{"formula": "bare Co(0001) surface relative to amorphous SiO2 with 4.1 OH nm⁻²", "case": "initial uptake of bis(cyclopentadienyl)cobalt after the inhibitor acetylacetone (enol) (100 Pa; a layer with a one-molecule gap in each cell wherever it stays), partial pressure of the precursor: 10 Pa", "xc": "transition-state theory on optB88-vdW//r2SCAN+rVV10 (no better than guessing on published processes)", "remark": "r2SCAN+rVV10 missed its lab check on sticking probabilities; first steps on ideal surfaces, not a film's selectivity; one patch of a glass that a learned potential made; the slab has a lower form; this approach missed its lab check on selectivity; uptake on Co(0001) may be too high", "log10 of the Co(0001)/SiO2 uptake rate ratio at 150 °C": 7.1, "log10 of the Co(0001)/SiO2 uptake rate ratio at 250 °C": 5.6, "log10 of the Co(0001)/SiO2 uptake rate ratio at 350 °C": 4.4}